First-principles data

Task: estimate the BEEF-vdW result for a Hf(Ca) center in Ni3Fe2Ca (space group P6/mmm) (substituted fraction x = 1/6) (remark: doubtful).
Answer: net spin moment of the cell 41.09 μB

Task: estimate the LDA result for Ta substituting for Ge in cristobalite-like GeSe2 (space group I-42d) (1 in 10) (remark: doubtful: the moment doesn't fit the electron count, so bands are partly filled on this k-mesh).
Answer: net spin moment of the cell 0.681 μB and largest spin moment on one atom 0.245 μB

Q: What does r2SCAN+rVV10 give for an Al(Co) center (site 1 of 2) in kotoite-type Co3B2O6 (substituted fraction x = 1/12) (remark: not the ground state)?
A: The net spin moment of the cell is 32 μB and the largest spin moment on one atom is 2.622 μB.

Q: What does v2-sregTM give for Br substituting for S (site 5 of 6) in anorpiment (As2S3) (space group P-1) (1 in 24)?
A: The net spin moment of the cell is 1.003 μB and the largest spin moment on one atom is 0.299 μB.